{"formula": "WTeO6", "sg": "R-3", "case": "conduction electrons", "xc": "HSE06 + spin-orbit coupling", "absolute Seebeck coefficient S(T = 900 K) at doping level N = 1e+18 cm⁻³ [μV/K]": -665, "absolute Seebeck coefficient S(T = 900 K) at doping level N = 1e+19 cm⁻³ [μV/K]": -467, "absolute Seebeck coefficient S(T = 900 K) at doping level N = 1e+20 cm⁻³ [μV/K]": -272, "absolute Seebeck coefficient S(T = 900 K) at doping level N = 1e+21 cm⁻³ [μV/K]": -107}
{"formula": "ordered Ba0.5Sr0.5TiO3", "sg": "I4mm", "xc": "r²SCAN", "per-axis u_rms of O at T = 0 K [pm]": 5.9, "per-axis u_rms of O at room temperature [pm]": 8.4, "per-axis u_rms of Ti at T = 0 K [pm]": 3.9, "per-axis u_rms of Ti at room temperature [pm]": 6.7, "per-axis u_rms of Sr at T = 0 K [pm]": 4.3, "per-axis u_rms of Sr at room temperature [pm]": 9.1}
{"formula": "ZrS2", "sg": "R-3m", "xc": "HSE06 + spin-orbit coupling", "intrinsic σ/τ at 900 K [×10¹⁸ per Ω m s]": 0.00073}
{"formula": "ZnC4O4·2H2O", "sg": "C2/c", "case": "conduction electrons", "xc": "HSE06 + spin-orbit coupling", "remark": "The electrons are so heavy that they may hop rather than move in bands, which the calculation assumes", "absolute Seebeck coefficient S(T = 300 K) at doping level N = 1e+18 cm⁻³ [μV/K]": -786, "absolute Seebeck coefficient S(T = 300 K) at doping level N = 1e+19 cm⁻³ [μV/K]": -588, "absolute Seebeck coefficient S(T = 300 K) at doping level N = 1e+20 cm⁻³ [μV/K]": -390, "absolute Seebeck coefficient S(T = 300 K) at doping level N = 1e+21 cm⁻³ [μV/K]": -192}